Computed values

1. cubic spinel Ge$_3$N$_4$, +1% [001] uniaxial strain: GW (G0W0 from HSE06) calculated electronic band gap 3.5 eV
2. AlVO$_4$ [Cmcm, #63], in the ScVO$_4$ lattice: GGA-PBEsol calculated electronic band gap 2.7 eV